{"formula": "monoclinic Ti₃ZrO₈", "sg": "P2", "xc": "PBEsol", "orientationally averaged effective hole mass (harmonic average) [m_e]": 2.184}
{"formula": "KAg2PS4", "sg": "I-42m", "case": "at 6 GPa", "xc": "LDA", "orientationally averaged effective hole mass (harmonic average) [m_e]": 0.368}
{"formula": "α-PbO2-type SnO₂", "sg": "Pbcn", "xc": "r2SCAN", "remark": "doubtful", "orientationally averaged effective hole mass (harmonic average) [m_e]": 2.238}
{"formula": "ScInN2", "sg": "Amm2", "xc": "rev-vdW-DF2", "orientationally averaged effective hole mass (harmonic average) [m_e]": 0.664}
{"formula": "monoclinic Mo₄Se₄TeS₃", "sg": "Cm", "xc": "PBE+D3(BJ)", "orientationally averaged effective hole mass (harmonic average) [m_e]": 0.977}
{"formula": "monoclinic Ta₂HfSrO₈", "sg": "Cm", "case": "+0.75% biaxial strain parallel to (001)", "xc": "PBE", "remark": "doubtful", "orientationally averaged effective hole mass (harmonic average) [m_e]": 3.180}
{"formula": "rhombohedral Ge₃Si₃N₈", "sg": "R3", "case": "-3% biaxial strain parallel to (0001)", "xc": "PBEsol", "remark": "doubtful", "orientationally averaged effective hole mass (harmonic average) [m_e]": 1.237}
{"formula": "Y2Ge2O5", "sg": "P-3m1", "xc": "PBEsol", "orientationally averaged effective hole mass (harmonic average) [m_e]": 1.660}